Calculated properties

Compound  Case  Method  Remark  E_vac − EF [eV]
CoI2  2D sheet  DFT (LDA)  doubtful  4.6
VBr3  2D sheet  DFT-r2SCAN  -  6.0